Computed values

## PdSnS in P2₁3
r²SCAN results
remark: doubtful: the gap is so narrow that the bands may be inverted
CBM effective mass: 1.17 m₀

## Mg₁₄CuBi in P6̄m2
HSE results
D(E) averaged from about 0.4 eV below to about 0.4 eV above EF: 0.339 states/eV per atom

## Y6Si2SbTe3 in P-1, In substituting for Si, 1 in 6
GGA-PBEsol results
substitution energy E_sub: 1.33 eV

## YRhAuAg in Pmmm, neutral silver-on-rhodium antisite, 32-atom cell, μi = μi(pure element)
PET-OMat-S (machine-learned potential) results
defect formation energy: 1.17 eV

## ZnInAlTe4 in I-4, Pb substituting for In, 1 in 8
DFT-LDA results
remark: doubtful: the moment doesn't fit the electron count, so bands are partly filled on this k-mesh
net spin magnetic moment per cell: 0.739 μB
largest local spin magnetic moment μ_spin: 0.148 μB

## BiInTe₃ in P1̄, neutral bismuth-on-tellurium antisite (next to 3 Bi), 30-atom cell, μi = μi(pure element)
DFT-LDA results
remark: doubtful
defect formation energy: 0.76 eV

## ZnInF₅ in C2/c, oxygen-on-fluorine substitution (site 1 of 3), 1 of 20 replaced
r2SCAN+D3(BJ)-ATM results
net spin magnetic moment per cell: 1 μB
largest local spin magnetic moment μ_spin: 0.844 μB

## LaAuZn₂Si in Imm2, (010) slab, t_film = 12.7 Å
WC results
E_vac − EF: 3.42 eV

## Ga₃TeSeS, 2D slab
HISS+SOC results
remark: doubtful
ionisation energy: 5.84 eV

## V3Cu2 in I4/mmm, (001) surface, 20.6 Å film
GGA-PBEsol results
surface formation energy: 2.34 J m⁻²

## Mo₃VS₆Se₂ in Imm2
r2SCAN-L results
remark: doubtful
D(E) averaged from about 0.4 eV below to about 0.4 eV above EF: 0.312 states/eV per atom

## Pd2CoNiSb8 in P-1
MACE-MPA-0 (machine-learned potential) results
formation energy from the elements: -0.24 eV/atom

## L12 PtCu₃, cobalt-on-platinum substitution, 1 of 8 replaced
GGA-PBEsol results
remark: doubtful
net spin magnetic moment per cell: 1.656 μB

## Cs5CuBi2 in R-3m, (11-20) surface, 6.4 Å film
HISS+SOC results
CBM depth below vacuum: 1.45 eV

## Ir₄Ni₅ in I4/mmm, neutral nickel vacancy (next to 6 Ir and 6 Ni), 27-site supercell, μ_Ni at the Ni-rich limit
HSE results
remark: doubtful: it includes the strain energy of another functional's geometry
defect formation energy: 1.43 eV

## BaLa₂Co in P3̄m1
MACE-MPA-0 (machine-learned potential) results
formation energy from the elements: -0.07 eV/atom

## AsSe2 in C2, sheet, 1 layer
r²SCAN results
ionisation energy: 5.49 eV

## ZrPtSi in P6̄2m
HSE results
calculated energy band gap: 0.00 eV

## Zr₂TaTe₆ in C2/m, 2D slab, 1 monolayer
rev-vdW-DF2 results
calculated energy band gap: 0.00 eV

## LuHf₂In₅ in Cmmm
optB88-vdW results
remark: doubtful: it includes the strain energy of another functional's geometry
formation energy from the elements: -0.14 eV/atom

## Cs2ZnF5 in P4/mmm, neutral F vacancy (6-fold site), 32-atom cell, from the pure elements
DFT-LDA results
defect formation energy: 1.02 eV

## fergusonite LaNbO4 in C2/c, Re substituting for Nb, 1 in 4
HSE results
remark: doubtful: the result may have an error that comes from the set-up or the analysis
largest local spin magnetic moment μ_spin: 1.004 μB

## Hf₂Pt₃Pd₃ in P6₃/mmc, neutral platinum-on-palladium antisite, periodic cell with 32 atoms
r²SCAN results
mean outward displacement of first-shell atoms from the defect site: 0.001 angstrom
maximum host-atom displacement Δr_max: 0.021 angstrom

## Au₂Sn in I4/mmm, (110) slab, t_film = 13.1 Å
r2SCAN+SOC results
calculated energy band gap: 0.00 eV